Calculated properties

SrCu2Te2 (I4/mmm) | LDA (VWN) | computed direct gap Eg,dir 0.334 eV